DFT results

At the SevenNet-0 (machine-learned potential) level, neutral antisite arsenic on the phosphorus sublattice in As₂Ga₄PSb (Amm2) (32-site supercell, all Δμ = 0 relative to the elemental phases) shows an energy of formation of 0.10 eV.